| formula | system | method | remark | C_Q(⁷¹Ga) [MHz] | η (EFG) |
|---|---|---|---|---|---|
| low-density amorphous InGaZnO4 (4.75 g/cm³) | Ga atom (bonded to 4 O; 3.82 Å from the defect) at interstitial H (charge -1; as H on metal; nearest metals In at 1.8 Å, Ga at 2.8 Å, In at 3.1 Å, In at 3.1 Å and Zn at 3.2 Å) | r2SCAN meta-GGA | such values missed their lab check; a learned potential made the glass; usually not the lowest form at this charge | -11.2 | 0.70 |